{"compound": "Al₂Pt (100) surface", "space_group": "I4/mcm", "system": "film thickness 15.2 Å", "method": "r²SCAN", "D(E) averaged from about 0.2 eV below to about 0.2 eV above E_F [states/eV per atom]": 0.392}
{"compound": "CoIr", "system": "(001) film, approx. thickness: 9 Å, orientation: {311} (parent cubic basis), substitution: Ru for outermost Ir", "method": "PBEsol", "remark": "doubtful", "D(E) averaged from about 0.2 eV below to about 0.2 eV above E_F [states/eV per atom]": 1.536}
{"compound": "PdTiSi₂ (100) surface", "space_group": "Pmn2₁", "system": "film thickness 7.8 Å", "method": "optB88-vdW", "D(E) averaged from about 0.2 eV below to about 0.2 eV above E_F [states/eV per atom]": 0.566}
{"compound": "ZrMoSe2Te2", "space_group": "Pm", "system": "sheet, 1 layer", "method": "r2SCAN+rVV10", "D(E) averaged from about 0.2 eV below to about 0.2 eV above E_F [states/eV per atom]": 0.498}
{"compound": "TaB", "system": "(001) film, around 8 Å in thickness", "method": "RPBE", "D(E) averaged from about 0.2 eV below to about 0.2 eV above E_F [states/eV per atom]": 0.243}
{"compound": "WCu5", "space_group": "P6322", "system": "(10-10) surface, 3.9 Å film", "method": "revPBE", "D(E) averaged from about 0.2 eV below to about 0.2 eV above E_F [states/eV per atom]": 0.560}
{"compound": "HfTe₂", "space_group": "P3̄m1", "system": "sheet, 3 ML", "method": "r²SCAN", "D(E) averaged from about 0.2 eV below to about 0.2 eV above E_F [states/eV per atom]": 0.213}
{"compound": "Rh", "space_group": "Fm-3m", "system": "(311) surface, 8.0 Å film", "method": "PBEsol", "D(E) averaged from about 0.2 eV below to about 0.2 eV above E_F [states/eV per atom]": 1.718}
{"compound": "TaN", "system": "(10-10) film, about 8 Å thick", "method": "PBE", "D(E) averaged from about 0.2 eV below to about 0.2 eV above E_F [states/eV per atom]": 0.381}
{"compound": "Ta₃B₄ (010) surface", "space_group": "Immm", "system": "film thickness 8.2 Å", "method": "PBEsol", "D(E) averaged from about 0.2 eV below to about 0.2 eV above E_F [states/eV per atom]": 0.480}
{"compound": "PtAs2", "space_group": "C2/m", "system": "(001) surface, 5.5 Å film", "method": "optB88-vdW", "D(E) averaged from about 0.2 eV below to about 0.2 eV above E_F [states/eV per atom]": 0.338}
{"compound": "ZrTiTe4", "space_group": "P2/m", "system": "sheet, 2 layers", "method": "rev-vdW-DF2", "remark": "doubtful: the k-mesh, or the interpolation on it, may be too coarse", "D(E) averaged from about 0.2 eV below to about 0.2 eV above E_F [states/eV per atom]": 0.344}